- PdNiSi2 (space group Pmm2, #25), -2.25% [001] uniaxial strain: DFT-PBEsol maximum distance from Pd to its first-shell neighbors 2.812 angstrom, average transverse strain 0.810 %
- CoPdGe2 (space group Pmn2_1, #31), +1.5% [100] uniaxial strain: DFT-PBEsol maximum distance from Pd to its first-shell neighbors 2.927 angstrom, average transverse strain -0.606 %
- PtPdGe2 (space group Pmn2_1, #31), 5 GPa: DFT-PBE maximum distance from Pd to its first-shell neighbors 2.980 angstrom, volumetric change -3.355 %
- PtPdNi2 (space group C2/m, #12), -1% [100] uniaxial strain: DFT-PBEsol maximum distance from Pd to its first-shell neighbors 2.674 angstrom, average transverse strain 0.290 %
- PdNiGeSi (space group Pmn2_1, #31), (001) plane strained biaxially by +3%: DFT-PBE maximum distance from Pd to its first-shell neighbors 3.057 angstrom, lattice strain Δd/d0 of the (001) planes -3.046 %
- PtPd2NiSi4 (space group Pm, #6), (001) plane strained biaxially by -1%: DFT (LDA) maximum distance from Pd to its first-shell neighbors 2.832 angstrom, lattice strain Δd/d0 of the (001) planes 1.140 %
- ordered PdIn0.5Al1.5 (space group Fmm2, #42), (100) plane strained biaxially by -2%: DFT-PBEsol maximum distance from Pd to its first-shell neighbors 2.765 angstrom, lattice strain Δd/d0 of the (100) planes 2.592 %
- PtPdSe3S (space group P21), -3% uniaxial strain along [010]: rev-vdW-DF2 maximum distance from Pd to its first-shell neighbors 2.447 angstrom, average transverse strain 1.460 %